PET-OMat-S (machine-learned potential) predicts that Eu2CdAsSb [Cmc21, #36] has a polycrystalline shear modulus in the Voigt-Reuss-Hill approximation of 20.37 GPa, a Young's modulus (Voigt–Reuss–Hill average) of 51.90 GPa, a Poisson's ratio (Voigt–Reuss–Hill average) of 0.274, a vL (polycrystal) of 3.108 km s⁻¹, a polycrystalline transverse sound velocity of 1.734 km s⁻¹ and a θD from the mean sound velocity of 184.9 K.

MACE-MPA-0 (machine-learned potential) gives Ti5Ni6Al intermetallic [Immm, #71] a polycrystalline shear modulus in the Voigt-Reuss-Hill approximation of 31.89 GPa, a Young's modulus (Voigt–Reuss–Hill average) of 88.87 GPa, a Poisson's ratio (Voigt–Reuss–Hill average) of 0.393, a vL (polycrystal) of 5.344 km s⁻¹, a polycrystalline transverse sound velocity of 2.241 km s⁻¹ and a θD from the mean sound velocity of 317.1 K.

MACE-MPA-0 (machine-learned potential) predicts that BaLiSi [P63/mmc] has a polycrystalline shear modulus in the Voigt-Reuss-Hill approximation of 16.30 GPa, a Young's modulus (Voigt–Reuss–Hill average) of 41.53 GPa, a C11 of 56.76 GPa, a C12 of 20.07 GPa, a C13 of 23.94 GPa and a C33 of 33.56 GPa.

PET-OMat-S (machine-learned potential) predicts that the gold nickel sulfide AuNiS2 [P2/c, #13] has a polycrystalline shear modulus in the Voigt-Reuss-Hill approximation of 29.01 GPa, a Young's modulus (Voigt–Reuss–Hill average) of 78.64 GPa, an E − E(C2/c) of 19.45 meV atom⁻¹, a Poisson's ratio (Voigt–Reuss–Hill average) of 0.355, a vL (polycrystal) of 4.111 km s⁻¹ and a polycrystalline transverse sound velocity of 1.948 km s⁻¹.